First-principles data

oxygen interstitial in a-InGaZnO₄ (at a site where it rests at charge 0 as a peroxide ion, with O bonded to Zn at 1.97 Å, Zn at 2.02 Å, In at 2.52 Å, and O bonded to Ga at 1.92 Å, In at 2.23 Å) was studied in HSE06 (remark: a learned potential made the glass; not checked against measurements, and a related check on crystals missed; the RPA puts such levels lower in energy; one site in one model), where its (0/-2) defect level below the bottom of the conduction band equals 0.80 eV. Within r2SCAN+rVV10, In_BV_N centre in freestanding single-layer hexagonal BN (remark: the conduction band edge is a weakly bound state; such values missed their lab check) is found to have a (+1/0) defect level below the bottom of the conduction band of 4.16 eV and a (0/-1) defect level below the bottom of the conduction band of 2.26 eV. Within HSE06 (relaxed in HSE06), oxygen vacancy (V_O) in amorphous gallium zinc oxide with Ga:Zn = 5:1 (S3 (174-atom structural model)) (remark: a learned potential made the glass; not checked against measurements; the RPA puts such levels lower in energy; corrected for the glass's own relaxation) is found to have a trap depth below E_C of the (+2/0) level, with the energetically preferred site taken for each charge of 0.31 eV. an interstitial O₂ molecule in a-InGaZnO of composition In:Ga:Zn = 2:1:1 (site beside a cavity, triplet O₂ when q = 0, metal-bonded through only one O, O–Zn bond length 2.49 Å) was studied in HSE06 (relaxed in HSE06) (remark: a learned potential made the glass; not checked against measurements, and a related check on crystals missed; one site in one model), where its (0/-2) defect level below the bottom of the conduction band equals 0.46 eV, its (0/-1) defect level below the bottom of the conduction band equals 0.66 eV and its (-1/-2) defect level below the bottom of the conduction band equals 0.27 eV. F on O's site in amorphous In-Zn oxide (In:Zn = 1:2) (at an O site originally bonded to Zn at 1.88 Å, In at 2.03 Å, In at 2.05 Å) was studied in HSE06 (relaxed in HSE06) (remark: a learned potential made the glass; not checked against measurements; one site in one model), where its (+1/-1) defect level below the bottom of the conduction band equals -0.41 eV. Within HISS, interstitial hydrogen in amorphous indium gallium zinc oxide (In:Ga:Zn = 2:3:1) (sample-averaged) (remark: a learned potential made the glass; not checked against measurements; some of its traps are shallow in r2SCAN, and may ionise in a larger cell) is found to have a trap depth below E_C of the (+1/-1) level, with the energetically preferred site taken for each charge of -0.24 eV.